| formula | symmetry | system | functional | result |
|---|---|---|---|---|
| trimagnesium diphosphide (Mg₃P₂) | #164 | - | PBEsol | θD from the mean sound velocity 447.2 K |
| Ag₂CdSe₄ | #88 | - | PBEsol | electronic density of states near the Fermi level (within about 0.4 eV) 0.361 states/eV per atom; G_VRH 12.16 GPa; aggregate Young's modulus Y (VRH) 34.03 GPa; elastic modulus C11 70.72 GPa; elastic modulus C12 34.95 GPa; elastic modulus C13 60.29 GPa |
| LiCdPTe₄ | #82 | - | PBEsol | B0 17 GPa |
| MgZrIrCo | #216 | +1.5% (110) biaxial strain | HSE06 | computed energy gap 0.00 eV |
| Pb2Zn2S3Te | R3m | - | SCAN0 | computed energy gap 1.16 eV |
| Mg3ZnSeTe3 | Cm | -0.75% biaxial strain in the (100) plane | HSE06 | computed minimum direct band gap 2.516 eV; elastic strain energy 0.845 meV atom⁻¹; mean in-plane stress (negative in compression) -0.594 GPa |
| Ag2SnSeTe2 | Cmc21 | - | PET-OMat-S (machine-learned potential) | formation energy from the elements -0.18 eV atom⁻¹ |
| ordered Cd₀.₅Hg₀.₂₅Zn₀.₂₅Se₀.₅S₀.₅ | #25 | - | GLLB-SC | electron band mass 0.10 mₑ |
| K₃EuBi₂S₆ | #12 | - | BEEF-vdW | magnetic moment per atom 0.50 μB/atom |
| AgHg₂InSe₄ | #121 | - | PET-MAD-S 1.6 (machine-learned potential) | G_VRH 10.58 GPa; aggregate Young's modulus Y (VRH) 29.53 GPa; elastic modulus C11 54.48 GPa; elastic modulus C12 44.81 GPa; elastic modulus C13 42.97 GPa; elastic modulus C33 54.36 GPa |
| HgZn₅S₃Se₃ | #156 | - | PBEsol | formation energy from the elements -0.63 eV atom⁻¹ |
| La6As3P | Cm | +0.5% uniaxial strain along [100] | HSE06 | electronic density of states near the Fermi level (within about 0.2 eV) 0.473 states/eV per atom; elastic strain energy 0.147 meV atom⁻¹; uniaxial stress (tension positive) 0.267 GPa |